[r2SCAN+rVV10] unsupported (100) nanosheet comprising 8 cationic layers of orthorhombic Pbcn-ZrO2, clean slab, indexed to a 5.0 × 5.6 × 5.2 Å bulk cell (remark: not checked against measurements; the Pbcn crystal isn't quite a minimum; it may have no barrier to the lower form; only metastable): mean bond length in cation plane 1 from each surface, averaged over both sides = 2.070 Å, mean bond length in cation plane 2 from each surface, averaged over both sides = 2.158 Å, mean bond length in cation plane 3 from each surface, averaged over both sides = 2.122 Å, mean bond length in cation plane 4 from each surface, averaged over both sides = 2.124 Å
[r2SCAN+rVV10] m-HfO2 (-111) slab in vacuum (P21/c, 5 cation layers), double-sided H2O adsorption, 4 per side per 44 Å² cell (remark: not checked against measurements; some molecules are loosely bound and turn easily; sensitive to the arrangement of H): mean cation–anion bond length in cation layer 1 (numbered from the higher-vacuum-level side) = 2.134 Å, mean cation–anion bond length in cation layer 2 (numbered from the higher-vacuum-level side) = 2.125 Å, mean cation–anion bond length in cation layer 3 (numbered from the higher-vacuum-level side) = 2.124 Å, mean cation–anion bond length in cation layer 4 (numbered from the higher-vacuum-level side) = 2.124 Å, mean cation–anion bond length in cation layer 5 (numbered from the higher-vacuum-level side) = 2.132 Å